Computed values

1. TiZrSi2O8 in I-4, tetragonal: optB88-vdW (remark: doubtful: it includes the strain energy of another functional's geometry) energy of mixing from ZrSiO4 and TiSiO4 in the I41/a structure 17.12 meV/atom